When the (110) face of RbClF (space group I4/mmm) (8.4 Å film) is calculated with HSE06 hybrid DFT, the surface energy per unit area is 0.11 J/m2.

We ran DFT-LDA on Ca2Pt4AgGa3 (space group P-4m2) and found that its electronic DOS in a window of about ±0.4 eV centered on the Fermi energy is 0.367 states/eV per atom.

We ran HSE06 hybrid DFT on Al4NPAs2 (space group I-42m) and found that its bulk elastic modulus is 103 GPa.

We ran GGA-PBEsol on Co4Zn4Sn2SiGe (space group Imm2) and found that its electronic DOS in a window of about ±0.4 eV centered on the Fermi energy is 0.596 states/eV per atom and its energy relative to the composition-weighted average of Co2Zn2SnSi and Co2Zn2SnGe in their Amm2 forms is 0.727 meV per atom.

We ran rMS-RPBEl on a neutral Sc vacancy in Sc2ZrAlC (space group P4/mmm) (30-atom cell) and found that its electronic DOS in a window of about ±0.4 eV centered on the Fermi energy is 0.375 states/eV per atom.

We ran GGA-PBEsol on the (001) face of Sn2Se3 (space group Pnma) (7.1 Å film) and found that its ionization potential (IP) is 5.37 eV.

When the (100) face of UFeAs2 (space group P4/nmm) (3.9 Å film) is calculated with r2SCAN meta-GGA (remark: doubtful), the electronic DOS in a window of about ±0.2 eV centered on the Fermi energy is 0.664 states/eV per atom, the spin polarization around the Fermi energy is -55.35 % and the maximum site-projected spin moment is 3.000 Bohr magnetons.

We ran GGA-PBEsol on the (11-20) face of In2Ga2N3As (space group R3m) (8.9 Å film) and found that its surface energy per unit area is 0.79 J/m2.

When the (101) surface of Ag2HgI4 (space group I-42m) (17.0 Å film) is calculated with GGA-PBEsol, the ionization potential (IP) is 5.79 eV.

We ran GGA-PBEsol on substitutional Al on the Ga site in InGaAsSb (space group Pmn21) (1 in 8) and found that its substitutional energy is -0.19 eV.

We ran GGA-PBEsol on the (11-20) face of BaCuSi (space group P-6m2) (12.3 Å film) and found that its electronic DOS in a window of about ±0.2 eV centered on the Fermi energy is 0.848 states/eV per atom.

When the (001) surface of MoPd12 (space group Im-3) (11.0 Å film) is calculated with r2SCAN meta-GGA, the surface energy per unit area is 1.82 J/m2.